When WMoN₂ [#9] (-3% (001) biaxial strain, out-of-plane dimension fixed) is calculated with DFT-r2SCAN, the mean nearest-neighbor separation is 2.125 angstrom, the shortest N nearest-neighbour distance is 2.116 angstrom and the maximum first-shell N–neighbour separation r_max is 2.197 angstrom. We ran DFT-PBE on tetragonal diplatinum silicide and found that its lowest optical phonon frequency at Γ (imaginary shown as negative) is 128.4 cm^-1. We ran DFT-r2SCAN on K2ZrWO6 [P4/mmm] and found that its electronic DOS in a window of about ±0.2 eV centered on the Fermi energy is 0.090 states/eV per atom. When Y₂HfZrO₇ [#8] is calculated with LAK, the calculated lowest direct band-gap energy E_dir is 4.929 eV.